Calculated properties

An O atom (bonded to 2 Ga and 1 Zn at 1.82 to 2.00 Å) in amorphous InGaZnO4 of low density (5.24 g/cm³) (defect-free, quenched sample 6) was studied in LAK on r2SCAN geometries (remark: such values missed their lab check; a learned potential made the glass; the sign means little, as η is near 1), where its ¹⁷O QCC (C_Q) equals 4.10 MHz.